Computed values

Task: estimate the PET-MAD-S 1.6 (machine-learned potential) result for a neutral C vacancy (next to 4 Sc and 2 Zr) in ScZr2C3 [I4/mmm] (30-atom cell, from the pure elements).
Answer: E_form -1.3 eV

Q: What does LDA give for the rhombohedral ordered Ga0.8Al0.2P(11-20) surface [R3m, #160] (5.7 Å film)?
A: The calculated Eg is 0.3 eV.

Q: What does PBE give for Va_Ir (q = 0) in orthorhombic RhIrO4 [Cmmm, #65] (24-atom cell)?
A: The density of states N(E) averaged over approximately EF ± 0.4 eV is 0.627 states/eV per atom.

Q: What does PBEsol give for MoSiC2 [R3m]?
A: The density of states N(E) averaged over approximately EF ± 0.4 eV is 0.475 states/eV per atom.

Q: What does r2SCAN give for a 2D slab of SnSe2?
A: The CBM depth below vacuum is 5.3 eV.

Task: estimate the PBEsol result for a (110) slab of InN (about 11 Å thick).
Answer: unit-cell parameter a 3.520 Å, lattice constant b 4.978 Å, mean nearest-neighbour (NN) spacing 2.120 Å and height difference Δz between the highest and lowest atoms 8.959 Å

Q: What does PW91 give for the orthorhombic GeSc2SeTe3(100) surface [Imm2, #44] (11.4 Å film)?
A: The VBM depth below vacuum is 4.8 eV.

Task: estimate the revTPSS result for Eu substituting for Ga in GaN [Cmc21] (under -1.2% of biaxial strain in the (11-20) plane, 25% Eu).
Answer: calculated HOMO-LUMO gap 0.000 eV

Q: What does PBEsol give for tetragonal Ag2TlInI4 [I422, #97]?
A: The cell volume per atom is 32 A^3/atom.

Q: What does PBE give for the (10-10) surface of PdCo2 [P-3m1] (4.6 Å film)?
A: The surface formation energy is 1.9 J/m².

Q: What does PET-OMat-S (machine-learned potential) give for Ti4Al3Si4Ge [C2]?
A: The enthalpy of formation is -0.4 eV atom⁻¹.

Task: estimate the PBE result for Va_Ba (q = 0) in matlockite-type BaFCl [P4/nmm, #129] (24-atom cell).
Answer: net spin magnetisation per cell 2 Bohr magnetons and maximum local spin moment 0.243 Bohr magnetons

Task: estimate the PBE result for the trigonal SnGe2SeTe2(11-20) surface [P3m1, #156] (4.2 Å film) (remark: doubtful: it includes the strain energy of another functional's geometry).
Answer: surface formation energy 0.1 J/m²

Q: What does PBE give for the tetragonal NaAlGe(100) surface [P4/nmm, #129] (8.3 Å film)?
A: The E_vac − EF is 3.2 eV.

Task: estimate the PBEsol result for TaNbAsP [Imm2].
Answer: density of states N(E) averaged over approximately EF ± 0.2 eV 0.177 states/eV per atom

Q: What does PBEsol give for Rb3NaMg4F12 [Im-3m]?
A: The calculated max. energy gap near EF is 6.498 eV and the calculated HOMO-LUMO gap is 6.498 eV.